{"compound": "Ni2ZrGe", "space_group": "Cmcm", "method": "r2SCAN meta-GGA", "field gradient Vzz (Ni) [×10²¹ V/m²]": -2.14, "field gradient's asymmetry (Ni)": 0.37, "quadrupole coupling size (Ni) [MHz]": 8.40, "highest NQR line (Ni) [MHz]": 4.29, "field gradient Vzz (Zr) [×10²¹ V/m²]": -3.38, "field gradient's asymmetry (Zr)": 0.87}
{"compound": "Sc3FeAl3Si2", "space_group": "P-62m", "method": "r2SCAN meta-GGA", "field gradient Vzz (Al) [×10²¹ V/m²]": -2.21, "field gradient's asymmetry (Al)": 0.48, "quadrupole coupling size (Al) [MHz]": 7.82, "highest NQR line (Al) [MHz]": 2.25, "field gradient Vzz (Si) [×10²¹ V/m²]": -1.89, "field gradient's asymmetry (Si)": 0.00}
{"compound": "La2Mg2Ag9In", "space_group": "C222", "method": "r2SCAN meta-GGA", "field gradient Vzz (La) [×10²¹ V/m²]": -3.23, "field gradient's asymmetry (La)": 0.08, "quadrupole coupling size (La) [MHz]": 16.1, "highest NQR line (La) [MHz]": 3.44, "field gradient Vzz (In) [×10²¹ V/m²]": -2.69, "field gradient's asymmetry (In)": 0.55}
{"compound": "CsSbCl4", "space_group": "C2/m", "method": "r2SCAN+rVV10", "field gradient Vzz (Cs) [×10²¹ V/m²]": 3.63, "field gradient's asymmetry (Cs)": 0.34, "quadrupole coupling size (Cs) [MHz]": 0.301, "highest NQR line (Cs) [MHz]": 0.064, "field gradient Vzz (Sb) [×10²¹ V/m²]": -14.1, "field gradient's asymmetry (Sb)": 0.06}
{"compound": "SrMg3Sn2", "space_group": "C2/m", "method": "r2SCAN meta-GGA", "field gradient Vzz (Sr) [×10²¹ V/m²]": 3.03, "field gradient's asymmetry (Sr)": 0.19, "quadrupole coupling size (Sr) [MHz]": 22.3, "highest NQR line (Sr) [MHz]": 3.71}
{"compound": "LiAlSeS", "space_group": "Cc", "method": "r2SCAN meta-GGA", "field gradient Vzz (Li) [×10²¹ V/m²]": 0.074, "field gradient's asymmetry (Li)": 0.17, "quadrupole coupling size (Li) [MHz]": 0.071, "highest NQR line (Li) [MHz]": 0.036, "field gradient Vzz (Al) [×10²¹ V/m²]": 0.30, "field gradient's asymmetry (Al)": 0.88}
{"compound": "ZnMnCr4Se8", "space_group": "F-43m", "method": "r2SCAN meta-GGA", "field gradient Vzz (Zn) [×10²¹ V/m²]": 0.00, "field gradient Vzz (Mn) [×10²¹ V/m²]": 0.00, "field gradient Vzz (Cr) [×10²¹ V/m²]": -0.91, "field gradient's asymmetry (Cr)": 0.00, "quadrupole coupling size (Cr) [MHz]": 3.28, "highest NQR line (Cr) [MHz]": 1.64}
{"compound": "SrLaMnFeO6", "space_group": "Cm", "method": "r2SCAN+U", "field gradient Vzz (Fe) [×10²¹ V/m²]": 0.39, "field gradient's asymmetry (Fe)": 0.38}
{"compound": "LaYCo4B4", "space_group": "P4/mmm", "method": "r2SCAN meta-GGA", "field gradient Vzz (Co) [×10²¹ V/m²]": 1.62, "field gradient's asymmetry (Co)": 0.08, "quadrupole coupling size (Co) [MHz]": 16.5, "highest NQR line (Co) [MHz]": 3.53}
{"compound": "Y2FeCo2", "space_group": "Immm", "method": "r2SCAN meta-GGA", "field gradient Vzz (Y) [×10²¹ V/m²]": -5.84, "field gradient's asymmetry (Y)": 0.97, "field gradient Vzz (Fe) [×10²¹ V/m²]": 6.00, "field gradient's asymmetry (Fe)": 0.57, "field gradient Vzz (Co) [×10²¹ V/m²]": 4.66, "field gradient's asymmetry (Co)": 0.05}
{"compound": "MgCr2O7", "space_group": "P2_1", "method": "r2SCAN meta-GGA", "field gradient Vzz (Mg) [×10²¹ V/m²]": 2.43, "field gradient's asymmetry (Mg)": 0.86, "quadrupole coupling size (Mg) [MHz]": 11.7, "highest NQR line (Mg) [MHz]": 3.16}
{"compound": "Mg2AgSn", "space_group": "P4/mmm", "method": "r2SCAN meta-GGA", "field gradient Vzz (Sn) [×10²¹ V/m²]": -9.67, "field gradient's asymmetry (Sn)": 0.00}